{"formula": "B2 HfOs", "xc": "r2SCAN meta-GGA", "shear modulus [GPa]": 131, "Young's modulus [GPa]": 332}
{"formula": "ZrFe4Si2", "sg": "Pnnm, no. 58", "xc": "r2SCAN meta-GGA", "net moment [μB/atom]": 1.33}
{"formula": "Ca12V7WO32", "sg": "P1, no. 1", "xc": "HSE06 hybrid DFT", "calculated band gap [eV]": 2.15}
{"formula": "AgAu5", "sg": "Cm, no. 8", "xc": "r2SCAN meta-GGA", "energy of formation [eV/atom]": -0.03}